r²SCAN+rVV10 predicts that ZnRh<sub>2</sub>SnO<sub>6</sub> (#12) has a ΔH<sub>f</sub> of -1.4 eV/atom.
DFT (r2SCAN) gives Ti<sub>5</sub>Si<sub>3</sub> (#140) a highest magnetic moment on any atom of 0.43 Bohr magnetons, a magnetization of 0.00 T, a Fermi-level spin polarization magnitude of 0.00 % and an energy change from FM to the most stable non-FM ordering of -16 meV per magnetic atom.
DFT (r2SCAN) predicts that V<sub>2</sub>ZnSi<sub>3</sub> (#5) has a magnetic moment per atom of 0.0 μ_B/atom.
DFT (PBEsol) predicts that Fe<sub>5</sub>Pt<sub>3</sub> (#65) has a highest magnetic moment on any atom of 2.77 Bohr magnetons, a magnetization of 1.65 T, a Fermi-level spin polarization magnitude of 51 % and an energy change from FM to the most stable non-FM ordering of 10 meV per magnetic atom.
DFT (r2SCAN) predicts that Cr2GaGe (P4/nmm) has a calculated density of 6.79 g/cm^3, a formation energy with respect to competing phases of 56 meV per atom, an E<sub>coh</sub> per atom of 3.44 eV/atom and a N(E<sub>F</sub>) of 0.33 per eV per atom.
DFT (r2SCAN) predicts that Au<sub>2</sub>Ga<sub>2</sub>SiO<sub>4</sub> (#14) has an atomic volume of 15 Å3/atom.
DFT (r2SCAN) predicts that LaAgRuO<sub>4</sub> (#14) has a ΔH<sub>f</sub> of -1.9 eV/atom.
r²SCAN+rVV10 gives NiIn<sub>2</sub>Sb<sub>3</sub> (#108) a magnetic moment per atom of 0.0 μ_B/atom.